* Cs$_{4}$Au$_{2}$Cu$_{2}$TeSe$_{2}$S (P1, #1): DFT (LDA) (remark: doubtful: it includes the strain energy of another functional's geometry) E$_{mix}$ (ref. Cs$_{2}$AuCuTeSe and Cs$_{2}$AuCuSeS, both Cm) 4.048 meV atom⁻¹